First-principles data

compound  symmetry  case  theory  remark  result
Ca₅Ag  C2/m  -  vdW-DF3-opt2  -  cell volume per atom 35 Å³/atom
(110)-oriented In₃SnBi surface  C2/m  8.3 Å thick  PBEsol  -  mean distance to the closest neighbouring atom 3.049 Å; height difference between the highest and lowest nuclei in the film 6.627 Å; shortest interatomic distance 2.945 Å
defect chalcopyrite ZnGa2Se4  I-4  Cu substituting for Zn, 1 in 5  PBEsol  -  substitution energy 1.5 eV
ZnTe  P6₄22  substitutional Cr on the Zn site, site fraction 1/12  HSE06  doubtful: it includes the strain energy of another functional's geometry  substitution energy 0.4 eV
Sr2PbGe2  Cmmm  (100) surface, 8.1 Å film  r²SCAN  -  mean distance to the closest neighbouring atom 2.937 Å; height difference between the highest and lowest nuclei in the film 6.361 Å; shortest interatomic distance 2.483 Å
Y₂FeIr₄P₃  C222  substitutional Co on the Ir site (site 2 of 3), site fraction 1/12  vdW-DF-cx  -  density of states N(E) averaged over approximately EF ± 0.4 eV 0.445 states/eV per atom; degree of spin polarisation around EF 5.20 %; net spin magnetic moment per cell 7.59 μ_B; maximum atom-resolved spin moment 2.302 μ_B
(001)-oriented ordered Rb₀.₅Li₀.₅Br surface  P4/nmm  9.6 Å thick  HISS  -  theoretical minimum direct energy gap 5.909 eV
LiSrBi  P4/nmm  substitutional Zn on the Li site, site fraction 1/8  LDA  -  substitution energy 1.5 eV
YFe4Sn6  I-42m  (001) surface, 14.1 Å film  r²SCAN  -  workfunction 4.5 eV
Hf₅Al₁₁  P4mm  substitutional Zn on the Al site (site 2 of 7), site fraction 1/22  SevenNet-l3i5 (machine-learned potential)  -  substitution energy 0.1 eV
Ba2TaS2Se2  I4/mmm  neutral Se vacancy, 35-atom cell, from the pure elements  r2SCAN+rVV10  -  formation energy E_f 3.6 eV
Ca₂Sc₂Sb₂P  I4/mmm  -  r2SCAN+SOC  doubtful: it includes the strain energy of another functional's geometry  ΔHf -1.2 eV per atom
(001)-oriented K₂UO₄ surface  I4/mmm  6.6 Å thick  HSEsol  -  ionization energy 4.8 eV
Hf₂Zr₃S₇Se₃  -  substitutional Sn on the Hf site (next to 2 S and 4 Se) in a sheet, site fraction 1/4  optB86b-vdW  doubtful: it includes the strain energy of another functional's geometry  substitution energy 3.7 eV
Sn5Se6  C2/m  -  PET-OMAD-S (machine-learned potential)  -  ΔHf -0.4 eV per atom
CdSn₃Se₄  R3̄m  -  PET-OMAD-S (machine-learned potential)  -  lowest ω_opt(Γ) (< 0 if imaginary) 47.52 cm^-1